Calculated properties

We ran r2SCAN+rVV10 on a hcp Os(10-11)/tetragonal ZrO2(001) junction, coincidence cell 2 (remark: this method failed a lab check: work of separation) and found that its work of separation per unit area is 1.77 J/m^2.

We ran r2SCAN with HSE06 band edges on the IrGe/Si(100) contact and found that its electron injection barrier is 0.815 eV and its hole injection barrier is 0.304 eV.

We ran r2SCAN+rVV10 with HSE06 band edges on a cubic BaSe(100)/hexagonal LaBr3(11-20) stack and found that its valence band offset E_v(film) − E_v(substrate) is 2.97 eV and its conduction band offset E_c(film) − E_c(substrate) is 1.23 eV.

We ran r2SCAN+rVV10 on Cmcm ZrGe2(010) on Fm-3m SrS(100) (remark: this method failed a lab check: work of separation) and found that its work of separation per unit area is 0.847 J/m^2.